W at the coincidence interface of Cu(111) with Ta-terminated WC-type TaN(0001), substituting on the most open Cu site, one solute atom per 0.66 nm², matched at 4:3 surface cells, rotated by 30°, TaN strained by -0.6% and -0.6% by r²SCAN (remark: not checked against measurements; an idealized interface, with no sites tried inside the TaN) => E_seg vs. substitutional solute in bulk Cu (E_seg < 0: segregation favored) -1.12 eV
amorphous 3:2:1 indium-gallium-zinc oxide, In atom (bonded to 6 O; 3.85 Å from the defect) at an O vacancy (charge 0; the missing O was bonded to 1 Ga and 3 Zn; nearest metals Zn at 1.6 Å, Ga at 1.7 Å, Zn at 2.3 Å, Zn at 2.5 Å and In at 3.2 Å) by HSE06 on r²SCAN geometries (remark: such values missed their lab check, which had only other elements; a learned potential made the glass) => indium-115 quadrupolar coupling C_Q 189 MHz
an adlayer of C2H5 on Al/Ru-terminated RuAl(110), 1.01 nm² cell by r²SCAN+rVV10//rev-vdW-DF2 (remark: not checked against measurements; the slab's lower magnetic state isn't used) => mean formation energy per adsorbate at 1.0 per nm², against CH₄(g) and H₂(g) 0.74 eV, mean formation energy per adsorbate at 2.0 per nm², against CH₄(g) and H₂(g) 0.68 eV, mean formation energy per adsorbate at 3.0 per nm², against CH₄(g) and H₂(g) 0.71 eV, mean formation energy per adsorbate at 3.9 per nm², against CH₄(g) and H₂(g) 0.69 eV, mean formation energy per adsorbate at 4.9 per nm², against CH₄(g) and H₂(g) 0.96 eV, mean formation energy per adsorbate at 5.9 per nm², against CH₄(g) and H₂(g) 1.15 eV
N vacancy near the Si₃N₄/polar-GaN interfaces, 1.4 Å into the GaN from interface 1, the Ga face, (0001), of GaN against Si3N4, at a site bonded to 4 Ga by HISS (remark: one site in one model; a lower state of another sort isn't counted; the same calculation in HSE06 missed its lab check) => 0/-1 CTL relative to the GaN VBM 3.72 eV